Simulation summary

According to LC-ωPBE-D3(BJ)/SMD//B3LYP-D4, the H3PO4-assisted attack of water on SiF3-OAl(OH)2(H2O) (a cluster representing aluminum silicate) that breaks the Si–O bond in aqueous solution (explicit solvation by 3 further H2O, 1 mol dm⁻³ etchant, associative mechanism as an alternative to the lowest route found) (remark: this method missed its lab check; the metal has fewer neighbors than in many solids, so may react far more easily than its film; the metal may hold too few waters; forms with a further bridge, which can be much lower, were left out) has a ΔG‡(25 °C, largest rise from reactants or any earlier minimum) of 57.2 kJ mol⁻¹.